Simulation summary

With MACE-MPA-0 (machine-learned potential), we obtain for Ca₂O₂Cl₃ [C2/m] (uniaxially strained by -3% along [100], zero transverse strain) (remark: doubtful: it relaxed to a cell whose proportions differ from the given one's by over 8%) a lowest optical phonon frequency at Γ (imaginary shown as negative) of 88.48 cm-1.